Computed values

According to r2SCAN+rVV10, Pt_4 on OH-covered monoclinic HfO₂(1̄11) (terminal OH: 2.3 nm⁻², bridging OH: 2.3 nm⁻²) (unreacted with the surface) (remark: this method missed its lab check) has a heaped or upright minus flat-lying energy difference of -0.67 eV.